- AlEt3 adsorbed on hydroxylated β-Ga2O3(010), with 5.8 terminal OH and 5.8 bridging OH per nm², not dissociated, surface concentration 0.73E14 cm-2: RPBE-D3//r2SCAN+rVV10 (remark: not checked against measurements; counts from the monomer, though the vapour can be largely dimers) adsorption energy (negative if bound) -1.58 eV
- In-Zn-O in the amorphous phase (In:Zn at. ratio 1:5), Zn atom (bonded to 4 O; 2.86 Å from the defect) at interstitial H (charge +1; as a hydroxyl; nearest metals Zn at 2.2 Å, Zn at 2.3 Å, Zn at 2.5 Å, Zn at 2.8 Å and Zn at 2.9 Å): r2SCAN meta-GGA (remark: such values missed their lab check; a learned potential made the glass) quadrupole coupling C_Q of ⁶⁷Zn 17.4 MHz, field-gradient asymmetry η 0.76
- In-Ga-O in the amorphous phase (In:Ga at. ratio 1:1), 12 non-hydroxyl O atoms (those within 4 Å of the defect) at interstitial H (charge +1; as a hydroxyl; nearest metals Ga at 2.4 Å, Ga at 2.5 Å, In at 2.6 Å, In at 2.6 Å and In at 2.7 Å): r2SCAN meta-GGA (remark: not checked against measurements; a learned potential made the glass; without the cell's charged background, about 0.2 eV higher per unit of positive charge) mean initial-state O 1s binding-energy shift (relative to the same atoms without the defect) 0.14 eV
- zinc-blende GaP (F-43m), Be on Ga's site, charge -1, atom: P with 1 Be at 2.21 Å and 3 Ga at 2.35 Å, 2.2 Å from the defect: PBEsol ΔSCF on r2SCAN geometries (remark: such values missed their lab check, which had only other elements; one k-point can split like atoms by about 0.3 eV) core-level P 2p binding-energy shift (relative to the perfect crystal) -0.51 eV
- 2H-MoSe2 (P63/mmc), Li on Mo's site: r2SCAN+rVV10 distance from the Li atom to its nearest neighbour, Se (charge +1) 2.54 Å, displacement of the Li atom from the lattice site (charge +1) 0.15 Å, distance from the Li atom to its nearest neighbour, Se (charge -1) 2.56 Å, displacement of the Li atom from the lattice site (charge -1) 0.07 Å
- hydroxyl-terminated α-Al2O3(0001) at a bridging OH coverage of 15.3 nm⁻², C atom (in a molecule with no bond to the surface; bonded to O and 2 C; one of 6 alike) of intact adsorbed Ir(acac)3, coverage 0.73 × 10¹⁴ cm⁻²: r2SCAN+rVV10 bond length C-O 1.28 Å, shortest bond length C-C 1.40 Å, longest bond length C-C 1.50 Å, height above the adsorbate-free surface's top heavy atom 5.9 Å
- reaction CH3OH* → CH3O* + H* on Ru(0001) precovered with 1.3 DMPD per nm², 1.59 nm² cell, dmpd: 2,4-dimethylpentadienyl: optB88-vdW//rev-vdW-DF2 (remark: the same calculation in rev-vdW-DF2 missed its lab check on clean surfaces' barriers; any barrier to entering the layer is left out) energy of the transition state relative to the gas-phase reactant -0.15 eV
- the reaction CH3C(O)CHCCH2* → CH2CCHC(CH2)O* + H* on Al/Ru-terminated RuAl(110): r2SCAN+rVV10//rev-vdW-DF2 (remark: the same calculation in rev-vdW-DF2 missed its lab check; the slab's lower magnetic state isn't used) activation barrier from the adsorbed reactant 0.47 eV, energy of the transition state relative to the gas-phase reactant -3.22 eV
- zinc-blende gallium(III) arsenide, C atom occupying an As lattice site adjacent to antisite Ga on the As sublattice, charge 0, spin 1/2, about Cs symmetry, nucleus: Ga with 3 As at 2.41 to 2.48 Å and 1 Ga at 2.52 Å, 2.52 Å from the atom with the most spin, mean of 2 alike: HSE06 hybrid DFT (remark: probably depends on the cell's size) net spin on the atom (in its Voronoi cell) 0.135 electrons, net s spin on the atom (in its PAW sphere) 0.013 electrons, net p spin on the atom (in its PAW sphere) 0.104 electrons, net d spin on the atom (in its PAW sphere) 0.011 electrons
- reaction Rh(CH2CHCHCH2)(Cp)* → Rh(CH2CHCHCH)(Cp)* + H* on Rh(111) precovered with 5.7 NH per nm², supercell area of 1.57 nm²: harmonic transition-state theory on rev-vdW-DF2 (remark: this method missed its lab check on clean surfaces' barriers; may be too fast, as any rise to the separated fragments isn't counted) log10 of the reaction probability per collision from the gas (300 °C, if the layer doesn't block it) -2.7
- β-Si3N4(0001) functionalized with 6.0 NH2 and 6.0 NH per square nanometer, reaction Ta-N-H* + AlCl3 → Ta-N-AlCl2* + HCl (next cycle's ligand exchange; following N-H* + TaCl5 → N-TaCl4* + HCl and then N-TaCl4* + NH3 → N-TaCl3(NH2)* + HCl and then N-TaCl3(NH2)* + NH3 → N-TaCl2(NH2)2* + HCl and then N-TaCl2(NH2)2* + NH3 → N-TaCl(NH2)3* + HCl and then N-TaCl(NH2)3* + NH3 → N-Ta(NH2)4* + HCl; the grafted Ta is bonded to one NH of the surface), cell area 1.50 nm²: HSE06-D3(BJ)//r2SCAN+rVV10 with a ωB97M-V cluster correction (remark: r2SCAN+rVV10 missed its lab check on barriers; a higher saddle may lie on the way; a lower path may exist; the path ends above the lowest product, and the step's own rise may be far lower) overall barrier (largest rise from any state to a later one, desorption included) 2.17 eV
- gaseous TeHMe, name: hydrido(methyl)tellurium: binary-encounter-Bethe (BEB) theory on G0W0 levels//ωB97X-D3(BJ) (remark: not checked against measurements) total electron-impact ionization cross section at 70 eV 9.34 Å², total electron-impact ionization cross section at 100 eV 8.59 Å², total electron-impact ionization cross section at 200 eV 6.30 Å², total electron-impact ionization cross section at 500 eV 3.48 Å², total electron-impact ionization cross section at 1000 eV 2.06 Å²